Crystal & Case & Functional & B-H distance in the transition state (breaking bond) [Å] & Magnitude of the transition state's imaginary frequency (rigid slab) [cm-1] & Net Bader charge on the adsorbate in the transition state [e] & Zero-point correction to the forward barrier [eV] \\
\hline
BH3(ads) → BH2(ads) + H(ads) on Rh(111) with 1.3 nm⁻² of preadsorbed hexafluoroacetylacetonate & 1.57 nm² cell, hfac: hexafluoroacetylacetonate & rev-vdW-DF2 & 2.12 & 181 & 0.16 & -0.07 \\